Formula, System, Functional, Remark, Thermochemical threshold energy at 0 K [eV]
gas-phase electron-impact ion-pair formation GeH3 + e⁻ → GeH2⁺ (weakly bound complex) + H⁻ + e⁻, -, PBE0-D3(BJ)//ωB97X-D3(BJ), not checked against measurements, 10.67
gas-phase dissociative ionization e⁻ + ZrCp(NMe2)3 → Zr(NMe2)3 + Cp⁺ + 2 e⁻, -, B2GP-PLYP-D3(BJ)//ωB97X-D3(BJ), not checked against measurements, 12.50
electron-induced heterolytic cleavage C2F5I → C2F5⁺ + I⁻ in the gas phase, parent molecule: pentafluoroiodoethane, PBE0-D3(BJ)//ωB97X-D3(BJ), not checked against measurements, 8.47
ion-pair production in the gas phase (e + W(OH)2 → W(OH)⁺ + OH⁻ + e), -, r2SCAN-D4//ωB97X-D3(BJ), not checked against measurements; a ground state's spin is unsure, 10.74
dissociative electron attachment to gas-phase TiF(OH)2 yielding F⁻ and Ti(OH)2, -, CCSD(T)//ωB97X-D3(BJ), not checked against measurements, 3.13
the gas-phase ion-pair formation e⁻ + CrO2Me2 → CrO2Me⁻ + CH3⁺ + e⁻, -, r2SCAN-D4//ωB97X-D3(BJ), not checked against measurements, 10.11
ion-pair production in the gas phase (e + Si(CF3)Cl → SiCl⁺ + CF3⁻ + e), -, ωB97M-V//ωB97X-D3(BJ), not checked against measurements, 8.33
gas-phase DI channel e⁻ + LuI3 → 2e⁻ + LuI2⁺ + I, -, PBE0-D3(BJ)//ωB97X-D3(BJ), not checked against measurements, 10.53
ion-pair dissociation of gaseous Ni(CO) into Ni⁻ and CO⁺ by electron impact, -, CCSD(T)//ωB97X-D3(BJ), not checked against measurements; some of this molecule's thresholds have a large triples correction, 14.83
gas-phase EI fragmentation Zr(SH) + e⁻ → [SH]⁺ + Zr + 2e⁻, -, ωB97M-V//ωB97X-D3(BJ), not checked against measurements; a ground state's spin is unsure; an atom's spin-orbit lowering may be too small; the neutral has a lower form, 13.80
gas-phase dissociative ionization e⁻ + Co(EtCp) → Co⁺ + EtCp + 2 e⁻, -, PBE0-D3(BJ)//ωB97X-D3(BJ), not checked against measurements, 10.31
gas-phase DI channel e⁻ + SiF(NH2)2 → 2e⁻ + Si(NH2)2⁺ + F, -, B2GP-PLYP-D3(BJ)//ωB97X-D3(BJ), not checked against measurements, 12.69
gas-phase ion-pair formation e⁻ + HfF(NMe2) → HfF⁺ + NMe2⁻ + e⁻, -, ωB97M-V//ωB97X-D3(BJ), not checked against measurements; spin-contaminated, 10.50
the gas-phase dissociative electron attachment e⁻ + TeH(vinyl) → TeH⁻ + C2H3, -, CCSD(T)//ωB97X-D3(BJ), not checked against measurements, 0.56
the gas-phase dissociative ionization e⁻ + CFCl2Br → CFClBr + Cl⁺ + 2 e⁻, -, CCSD(T)//ωB97X-D3(BJ), -, 16.08
gas-phase dissociative ionization e⁻ + ZnEtPh → ZnPh + C2H5⁺ + 2 e⁻, -, PBE0-D3(BJ)//ωB97X-D3(BJ), not checked against measurements, 10.90
gas-phase dissociative ionization e⁻ + RuCpEt(CO)2 → RuCpEt(CO)⁺ + CO + 2 e⁻, -, ωB97M-V//ωB97X-D3(BJ), not checked against measurements, 8.42
gas-phase ion-pair formation e⁻ + SbH(NHMe)2 → SbH(NHMe)⁻ + NHMe⁺ (rearranged) + e⁻, -, PBE0-D3(BJ)//ωB97X-D3(BJ), not checked against measurements, 7.39
gas-phase DEA reaction TiCl(OH)3 + e⁻ → Ti(OH)3⁻ + Cl, -, CCSD(T)//ωB97X-D3(BJ), not checked against measurements; some of this molecule's thresholds have a large triples correction, 3.94
the gas-phase dissociative ionization e⁻ + Li(O2CH) → Li + O2CH⁺ (rearranged) + 2 e⁻, -, r2SCAN-D4//ωB97X-D3(BJ), not checked against measurements, 12.77
gas-phase dissociative electron attachment e⁻ + SiH3(SMe) → SiH2(SMe) + H⁻, -, CCSD(T)//ωB97X-D3(BJ), not checked against measurements, 3.08
dissociative ionization of gaseous TiFCl2 into TiCl2 + F⁺ + 2 e⁻ by electron impact, -, CCSD(T)//ωB97X-D3(BJ), not checked against measurements, 23.50
the gas-phase ion-pair formation e⁻ + TaHCl3 → TaCl3⁺ + H⁻ + e⁻, -, ωB97M-V//ωB97X-D3(BJ), not checked against measurements, 9.72
the gas-phase dissociative electron attachment e⁻ + Fe(dmbd)(CO)2 → Fe(CO)2⁻ + dmbd, "dmbd: 2,3-dimethylbutadiene", ωB97M-V//ωB97X-D3(BJ), not checked against measurements; a ground state's spin is unsure; spin-contaminated, 1.09